Computed values

Q: What does hybrid DFT (HSE06) give for BaSr$_{5}$TiO$_{8}$ in #71 (far pair)?
A: The shortest distance between the two Ba atoms is 7.160 Å.

Task: estimate the r2SCAN+rVV10 result for TiAuAl in #107.
Answer: density of states within about 0.2 eV of the Fermi level 0.500 states/eV per atom and mean Fermi velocity 4.368 10⁵ m/s

Q: What does hybrid DFT (HSE06) give for a substitutional Si impurity at the P site (3-fold site) in CsCdInP$_{2}$ in #12 (1 in 12)?
A: The substitution energy is 2.22 eV.

Q: What does mBJ give for neutral F at an interstitial site in strontium orthogermanate (Sr$_{2}$GeO$_{4}$) in #11 (28-atom cell)?
A: The net spin moment of the cell is 1 μB and the largest spin moment on one atom is 0.600 μB.

Q: What does DFT (PBEsol) give for Al$_{4}$NAsBiSb in #6?
A: The volume is 23.8 Å³/atom.

Task: estimate the HSE12s result for Sr2Au7Zn in P-4m2.
Answer: density of states within about 0.4 eV of the Fermi level 0.336 states/eV per atom

Q: What does v2-sregTM give for the (100) surface of TaFePt$_{2}$ in #139 (5.7 Å film)?
A: The density of states within about 0.2 eV of the Fermi level is 0.948 states/eV per atom, the spin polarisation near the Fermi level is -9.56 % and the largest spin moment on one atom is 2.982 μB.

Task: estimate the DFT (PBEsol) result for the (001) surface of Ti$_{6}$TaCo$_{5}$ in #71 (18.9 Å film).
Answer: work function 4.29 eV

Task: estimate the HSEsol result for LaYRu$_{2}$Pb$_{2}$Si$_{2}$ in #2.
Answer: calculated band gap 0.00 eV

Task: estimate the hybrid DFT (HSE06) result for a substitutional Bi impurity at the Ga site in rock salt gallium telluride (1 in 27) (remark: doubtful).
Answer: substitution energy 0.57 eV

Task: estimate the DD-r2SCANH result for stannite Cu2ZnGeS4 in I-42m.
Answer: calculated widest gap near the Fermi level 1.628 eV and calculated gap between filled and empty levels 1.628 eV
As measured, it has a band gap of 2.25 eV (stannite, 300 K, direct).

Task: estimate the hybrid DFT (HSE06) result for the (110) surface of VIr$_{2}$Zn in #123 (5.9 Å film) (remark: doubtful).
Answer: density of states within about 0.2 eV of the Fermi level 0.565 states/eV per atom

Task: estimate the r2SCAN+SOC result for the (100) surface of CeRh$_{2}$Sn$_{2}$ in #129 (4.4 Å film).
Answer: magnetic moment 0.09 μB/atom

Task: estimate the SevenNet-0 (machine-learned potential) result for the (001) surface of IrSbAs in P21/c (8.8 Å film).
Answer: surface energy 0.86 J/m2

Task: estimate the hybrid DFT (HSE06) result for the (100) surface of Ta$_{8}$W in #139 (14.7 Å film).
Answer: work function 3.77 eV

Task: estimate the hybrid DFT (HSE06) result for HfNb2Ge in Cmcm (remark: doubtful: it includes the strain energy of another functional's geometry).
Answer: formation energy -0.53 eV/atom

Task: estimate the PET-OMat-S (machine-learned potential) result for Ca6Sc2N2Bi3Sb in C2.
Answer: highest zone-centre vibration of the computed cell 460.1 cm⁻¹ and energy of mixing from Ca3ScNSb2 and Ca3ScNBi2 in the Immm structure 0.974 meV/atom

Task: estimate the DFT (r2SCAN) result for a substitutional Al impurity at the Fe site in a sheet of Fe$_{2}$Ga$_{2}$S$_{5}$ (1 in 8) (remark: not the ground state; doubtful).
Answer: work function 4.12 eV

Q: What does MACE-MPA-0 (machine-learned potential) give for ScRu$_{3}$Sn$_{2}$ in #164?
A: The formation energy is -0.42 eV/atom.

Task: estimate the DFT (r2SCAN) result for ZnGaSnSb$_{3}$ in #44.
Answer: density of states within about 0.4 eV of the Fermi level 0.067 states/eV per atom

Q: What does DFT (r2SCAN) give for the (110) surface of Sr$_{2}$IrGe in #38 (9.5 Å film)?
A: The density of states within about 0.2 eV of the Fermi level is 0.537 states/eV per atom.

Task: estimate the MACE-MPA-0+D3(BJ) (machine-learned potential) result for the (001) surface of ScBiO4 in P2/c (8.0 Å film).
Answer: surface energy 1.28 J/m2

Task: estimate the EAM (force field) result for Fe$_{3}$Pd$_{5}$ in #65.
Answer: shear modulus (Hill average) 56.95 GPa, Young's modulus (Hill average) 155.2 GPa, Poisson's ratio (Hill average) 0.362, longitudinal speed of sound in a polycrystal 4.983 km/s, transverse speed of sound in a polycrystal 2.316 km/s and elastic Debye temperature 324.7 K

Q: What does vdW-DF give for Zn substituting for In (next to 2 In and 10 Sr) in Sr7In3O2 in P2/m (1 in 6) (remark: doubtful: it includes the strain energy of another functional's geometry)?
A: The substitution energy is 0.86 eV.

Q: What does DFT (r2SCAN) give for a neutral Mg monovacancy (10-fold site) in Mg$_{3}$La$_{4}$Co$_{2}$ in #10 (36-atom cell, from the pure elements)?
A: The formation energy is 1.17 eV.

Task: estimate the PET-OMat-S (machine-learned potential) result for Hf substituting for Pt in VPt3 in Pm-3m (1 in 24).
Answer: substitution energy -1.13 eV

Task: estimate the r2SCAN+rVV10 result for a substitutional Cl impurity at the O site (site 2 of 2) in trirutile Ta$_{2}$VO$_{6}$ (1 in 24) (remark: not the ground state).
Answer: net spin moment of the cell 11 μB and largest spin moment on one atom 2.217 μB

Task: estimate the HISS result for CaPb2 in Pnma.
Answer: volume 31.6 Å³/atom

Q: What does DFT (r2SCAN) give for Hf$_{3}$PdNiAuAl$_{3}$ in #143?
A: The lattice constant a is 6.690 Å and the lattice constant c is 3.947 Å.

Task: estimate the HSEsol result for the (101) surface of Hf$_{5}$Te$_{4}$ in #87 (7.0 Å film).
Answer: calculated band gap 0.00 eV

Q: What does DFT-LDA give for a neutral Ca monovacancy in CaNiSi$_{3}$ in #107 (25-atom cell, from the pure elements) (remark: doubtful: it includes the strain energy of another functional's geometry)?
A: The formation energy is 3.43 eV.

Task: estimate the hybrid DFT (HSE06) result for a neutral O monovacancy (next to 1 Mg and 3 Zn) in MgZnO$_{2}$ in #113 (32-atom cell).
Answer: calculated widest gap near the Fermi level 2.639 eV and calculated gap between filled and empty levels 2.639 eV
Experiment gives Mg0.5Zn0.5O (alloy) a band gap of 4.5 eV (film).